## Y(HCO2)3 (R3m)
r2SCAN results
conduction-band effective mass parallel to the ab plane: 1.2 m0
electron effective mass along c: 1.6 m0

## ZnInAlF₆ (Imma)
r2SCAN results
a-axis electron effective mass: 0.95 m0
electron effective mass along the b axis: 1.8 m0
electron effective mass along c: 2.6 m0

## C₈H₁₅N₃S (P1̄)
r2SCAN+rVV10 results
effective electron mass along a direction 5° from [010]: 0.76 m0
effective electron mass at 5° to the a* axis: 2.7 m0

## RbTlMn₂Br₈ (P3̄)
r2SCAN+U+rVV10 results
conduction-band effective mass parallel to the ab plane: 0.80 m0
electron effective mass along c: 0.44 m0